perovskite-type SrTiO$_{3}$ in which zirconium replaces 1 of the titanium atoms in 4 formula units ((001) film commensurately strained to SrMoO$_{3}$, P1 symmetry, pseudocubic coordinates with a ≤ b) was studied in DFT-PBEsol (remark: the same calculation in r2SCAN+rVV10 missed its lab check; for one orientation of the dopants; the cell is polar, so this may be a frozen ferroelectric's response; r2SCAN+rVV10 missed a lab check of how strain shifts anatase's soft mode; omits the quantum motion that keeps real SrTiO3 non-polar), where its frequency of the a-polarised soft phonon equals 89 cm-1, its soft-mode frequency along the b axis equals 94 cm-1, its frequency of the soft mode polarized along c equals 151 cm-1, its fractional soft-mode contribution to ε$_{ion}$ along a equals 0.11, its proportion of the ionic dielectric response along b arising from the soft phonon equals 0.11 and its ratio of the soft-mode dielectric strength to the ionic permittivity along c equals 0.14. Ruddlesden-Popper Sr3Hf2O7 (stress-free, space group Cmc21, the ideal Ruddlesden-Popper cell's axes a ≤ b) was studied in r²SCAN+rVV10 (remark: this method missed its lab check), where its frequency of the a-polarised soft phonon equals 124 cm-1, its soft-mode frequency along the b axis equals 124 cm-1, its frequency of the soft mode polarized along c equals 151 cm-1, its fractional soft-mode contribution to ε$_{ion}$ along a equals 0.18, its proportion of the ionic dielectric response along b arising from the soft phonon equals 0.18 and its ratio of the soft-mode dielectric strength to the ionic permittivity along c equals 0.17. Within DFT-PBEsol, BaTiO$_{3}$ perovskite with 2 La on Ba sites and 1 barium vacancy per 8 f.u. (zero-stress geometry with Cm symmetry, lowest-energy atomic arrangement found, axes chosen so that a$_{pc}$ ≤ b$_{pc}$ ≤ c$_{pc}$) (remark: the same calculation in r2SCAN+rVV10 missed its lab check; functionals disagree on how polar it is; the cell is polar, so this may be a frozen ferroelectric's response) is found to have a frequency of the a-polarised soft phonon of 67 cm-1, a soft-mode frequency along the b axis of 92 cm-1, a frequency of the soft mode polarized along c of 92 cm-1, a fractional soft-mode contribution to ε$_{ion}$ along a of 0.37, a proportion of the ionic dielectric response along b arising from the soft phonon of 0.10 and a ratio of the soft-mode dielectric strength to the ionic permittivity along c of 0.10. Within DFT-PBEsol, rutile-type TiO$_{2}$ with 4 Si substituted for Ti per 8 formula units (one SQS supercell relaxed to zero stress, Cm symmetry, parent rutile axes, a ≤ b) (remark: the same calculation in r2SCAN+rVV10 missed its lab check; the cell is polar, so this may be a frozen ferroelectric's response; undoped rutile TiO2 comes out much too soft) is found to have a frequency of the a-polarised soft phonon of 197 cm-1, a soft-mode frequency along the b axis of 197 cm-1, a frequency of the soft mode polarized along c of 213 cm-1, a fractional soft-mode contribution to ε$_{ion}$ along a of 0.22, a proportion of the ionic dielectric response along b arising from the soft phonon of 0.22 and a ratio of the soft-mode dielectric strength to the ionic permittivity along c of 0.10.